Computed values

compound; system; functional; remark; ¹⁷O isotropic hyperfine coupling constant [MHz]; ¹⁷O hyperfine coupling Axx (smallest-magnitude principal value) [MHz]; ¹⁷O HFC tensor principal value of intermediate magnitude [MHz]; ¹⁷O hyperfine principal value (largest in magnitude) [MHz]
underdense amorphous InGaZnO₄ of density 5.53 g/cm³; "O atom (neighbours Zn at 2.03 Å (which has 4 O), In at 2.12 Å (5 O), Zn at 2.15 Å (5 O), In at 2.16 Å (6 O); 4.91 Å from the defect) at an O vacancy (charge +1; the missing O was bonded to 1 Ga and 2 Zn; nearest metals Ga at 1.8 Å, Zn at 1.9 Å, Zn at 2.2 Å, Zn at 3.2 Å and Zn at 3.5 Å)"; r2SCAN; "not checked against measurements; a learned potential made the glass; this form is never the stable one in HSE06"; -67.0; -51.0; -51.0; -98.0